DFT results

MgHfN2(001) surface (I4_1/amd, no. 141) by G0W0@r²SCAN, with the vacuum from r²SCAN -> electron affinity by G0W0 at the most stable face 3.23 eV, ionisation energy by G0W0 at the most stable face 5.16 eV
NaBe7Sn8As16 (I-4, no. 82) by r2SCAN -> calculated band gap 0.00 eV